First-principles data

[r²SCAN+SOC] thorium tritelluride (P21/m), valence-band holes (remark: The undoped crystal's own electrons and holes change the coefficient by 10 μV/K or more up to 10¹⁹ per cm³ at 600 K and up to 10²⁰ at 900 K, and the second set's often at heavier doping and lower temperature too. Those values, of which some even have their sign reversed, hang on the gap, and on giving electrons and holes the same relaxation time. r2SCAN usually makes a gap too narrow. HSE06 gives these bands a gap of 0.76 eV): Seebeck coefficient at 600 K (doping 1e+18 per cm³) = -162 μV/K, Seebeck coefficient at 600 K (doping 1e+19 per cm³) = 395 μV/K, Seebeck coefficient at 600 K (doping 1e+20 per cm³) = 253 μV/K, Seebeck coefficient at 600 K (doping 1e+21 per cm³) = 113 μV/K
[r²SCAN+U] Ti4O5 (I4/m): mean linear thermal expansion (1000 K) = 9.2 ppm/K, mean linear thermal expansion (1300 K) = 9.3 ppm/K